Simulation summary

With PBEsol+SOC, we obtain for AlBPSb in P3m1 (+1.6% uniaxial strain along [0001]) an E_strain of 3.182 meV/atom and a uniaxial stress (+ tensile, − compressive) of 3.294 GPa.

With GGA-PBEsol, we obtain for CaF2 in Fm-3m (+4.5% biaxial strain in the (001) plane, other dimensions held) an E_strain of 29.81 meV/atom and a mean in-plane stress (negative in compression) of 7.822 GPa.

Calculations on wurtzite AlN in P63mc (-1% biaxial strain in the (0001) plane) with PET-OMAD-S (machine-learned potential) yield an E_strain of 3.033 meV/atom and a mean in-plane stress (negative in compression) of -4.721 GPa.

Calculations on ordered Ga0.5Al0.5P in P3m1 (-2% (0001) biaxial strain) with PBEsol+D3 yield an E_strain of 10.12 meV/atom and a mean in-plane stress (negative in compression) of -4.107 GPa.